First-principles data

We ran transition-state theory on rev-vdW-DF2//r2SCAN+rVV10 (no better than guessing on published processes) on the initial uptake of bis(ethylcyclopentadienyl)ruthenium after the inhibitor CF3COOH (100 Pa; a full layer wherever it stays) on uncovered Cu(111) compared with a SiOCH surrogate, methylated amorphous SiO2 carrying 2.8 Si-bound CH3 and 1.4 OH per nm² (precursor at 10 Pa) (remark: this method missed its lab check on sticking probabilities; first steps on ideal surfaces, not a film's selectivity; one patch of a glass that a learned potential made; the limits are for a further step that takes 1 s or no time; the slab may have a lower form; this approach missed its lab check on selectivity; uptake on Cu(111) may be too low; uptake on SiOCH may be too high) and found that its lower limit of log10 of the uptake rate on Cu(111) over that on SiOCH (350 °C) is 8.9 and its upper limit of log10 of the uptake rate on Cu(111) over that on SiOCH (350 °C) is 10.4.